r2SCAN+D4 gives (C4H4N2)(C2I2) (P-1) (window: 150 250) a dominant Raman peak position (150–250 cm⁻¹ window) of 184 cm-1, a dS/dΩ of the strongest Raman line within 150–250 cm⁻¹ of 511.2 10⁻⁹ per cm and steradian, a total Raman dS/dΩ (non-LO modes, 150–250 cm⁻¹) of 511.2 10⁻⁹ per cm and steradian, an area of the most intense Raman band in the 150–250 cm⁻¹ range as a percentage of the full-spectrum area of 26 % and a highest Γ-point phonon frequency without LO–TO splitting of 3180 cm-1.